a bilayer of GaSe-type GaInS2 (S-In-Ga-S from the bottom) on ZrS2 with its upper layer shifted 1/6 of the cell's long diagonal from AbC CaaC stacking (sites lettered from the bottom, anions in capitals, strained to a common lattice, AbC AbbA is at 1/3) was studied in r²SCAN+rVV10 (remark: not checked against measurements), where its energy relative to AbC AbbA stacking equals 44.03 meV per unit cell, its perpendicular distance between facing atomic planes of neighbouring layers equals 3.374 Å and its electrostatic potential jump from the vacuum below to the vacuum above equals 473.7 mV. Within transition-state theory on RPBE//r²SCAN+rVV10, the reaction O-Ti(NMe2)3* + H2O → O-Ti(NMe2)2(OH)* + HNMe2 (co-reactant's ligand exchange; following O-H* + Ti(NMe2)4 → O-Ti(NMe2)3* + HNMe2; the grafted Ti is bonded to two O and one OH of the surface) on hydroxylated monoclinic ZrO2 (001) with a bridging OH density of 7.5 nm⁻² (1.07 nm² cell) (remark: r2SCAN+rVV10 missed its lab check on barriers; a higher saddle may lie on the way; a lower path may exist; the barrier may be largely the molecule's release from another site) is found to have a log10(r/s⁻¹) per free site from the gas at 1 Torr and 100 °C of -16.5, a log10(r/s⁻¹) per free site from the gas at 1 Torr and 200 °C of -12.6, a log10(r/s⁻¹) per free site from the gas at 1 Torr and 300 °C of -10.0 and a log10(r/s⁻¹) per free site from the gas at 1 Torr and 400 °C of -8.1. Within HSE06 on r²SCAN geometries, an O atom (bonded to 2 In and 2 Zn; 3.63 Å from the defect) at an O vacancy (charge +2; the missing O was bonded to 3 In and 1 Zn; nearest metals In at 2.0 Å, Zn at 2.3 Å, In at 2.4 Å, In at 2.7 Å and In at 3.5 Å) in a-In-Zn-O (cation ratio In:Zn = 1:3) (remark: such values missed their lab check; a learned potential made the glass; includes a lasting rearrangement of the glass) is found to have a ¹⁷O QCC (C_Q) of 1.44 MHz. Within HISS, O vacancy in amorphous Sn–Zn–O with a cation ratio Sn:Zn of 1:2 (mean over sites) (remark: a learned potential made the glass; not checked against measurements) is found to have a lowest single-step vacancy migration energy, charge state +2 of 0.59 eV. Silver at an interstitial site (Ag_i) in BiSbTe3 [#10] (an ordered alloy, in the growth that favours it most, with chemical potentials relative to the elements of -0.01 eV for Ag) was studied in r²SCAN+rVV10 with HSE06 band edges + a hydrogenic model with r²SCAN's band mass (remark: an unsure finite-size correction; a lower state may be missing; not checked against measurements), where its E_form at the VBM (q = 0) equals 0.76 eV. Within RPBE//rev-vdW-DF2, the reaction Si3H8* → SiH3SiHSiH3* + H* on Si-terminated TaSi2(10-12) precovered with 7.9 CH3O per nm² (1.53 nm² cell) (remark: the layer has a lower arrangement that the search missed; the surface itself rearranges; counts from the reactant's rearranged layer; the top may be too high, as its layer is in a higher form than the reactant's; the search may have missed a lower arrangement of the layer; may include a further rebuilding of the surface; getting through the layer probably has a higher barrier; only an estimate, as no saddle converged; further bonds break past the saddle) is found to have a saddle-point energy with respect to the gaseous reactant of 2.90 eV. Within r²SCAN molecular dynamics, one impact of a neutral 50 eV Ar atom on Cl-terminated Si0.5Ge0.5(100)-(2×1) (one Cl per dimer atom) (incident along the normal, aimed at a point 0.1 Å from the highest Si atom, on a line that passes 0.64 Å from Cl 1.9 Å above the top and 0.10 Å from Si at the top, slab at 0 K, depths below the host's highest atom, negative above it) (remark: one trajectory, not a mean) is found to have an instantaneous slab kinetic energy (t = 599.2 fs) of 7.62 eV. Within rev-vdW-DF2, an ordered monolayer of the carboxylic acid C12H24O3 (R-COOH → RCOO* + H*, R = 11-hydroxyundecyl, H* on a surface anion) on unmodified HfO2(001) in the monoclinic phase (3.79 molecules per nm², 1 per cell) (remark: this kind of calculation missed its lab check; such tilts were far too large; includes a rearrangement of the surface) is found to have a tail tilt angle θ from the surface normal of 50 degrees. Within r²SCAN+rVV10, one V atom on a free-standing octahedral (1T) ZrS2 monolayer missing one S atom from the upper face and a nearest S atom from the lower face (where it lands) (remark: this method missed its lab check) is found to have an absolute out-of-plane displacement from the sheet mid-plane of 2.24 Å. thermal ALD of Co on Co(0001) using Co(CH2CHCH2)(CO)3 and HCHO (doses: 10 Pa for 2 s then 100 Pa for 10 s, with 5 s purges) was studied in a mean-field microkinetic model on rev-vdW-DF2 (worse than guessing on published processes) (remark: this model missed its lab check; may miss an oxide, with no Hubbard U; the model has no sink for the precursor's carbon, so any that stays limits growth; saturation is unsure, as dense layers rebuild the surface; no growth of Co, with solid C favoured; that may be false, as this functional puts deposition too far uphill), where its net Co atom uptake per ALD cycle at 100 °C equals 0.035 atoms/nm², its net Co atom uptake per ALD cycle at 200 °C equals 0.051 atoms/nm² and its net Co atom uptake per ALD cycle at 300 °C equals 0.044 atoms/nm². diffusion of the interstitial C along the coincidence interface of B20 CoSi(001) with Ti-terminated TiN(111) (matched at 6:15 surface cells, rotated by 0°, TiN strained by 1.5% and -2.4%) was studied in RPBE (remark: the same calculation in r2SCAN missed its lab check; an idealized interface; not relaxed in its magnetic state; the interface was relaxed in a higher electronic state), where its defect segregation energy, E_seg, from the CoSi bulk to the boundary (negative for attraction) equals -3.65 eV. Within r²SCAN on HSE06 geometries, a pair made of a substitutional molybdenum impurity at the indium site and fluorine at an interstitial site (Mo_In–F_i) in bixbyite In2O3 [#206] (charge 0, spin 1, on the In site with 6 O at a mean 2.19 Å, about C1 symmetry, nucleus: In with 6 O at 2.17 to 2.22 Å, 3.39 Å from the atom with the most spin) (remark: the isotropic part lacks core polarization) is found to have a Fermi contact hyperfine parameter a of ¹¹⁵In of 139 MHz and a b(¹¹⁵In) (A∥ = a + 2b) of 1.48 MHz.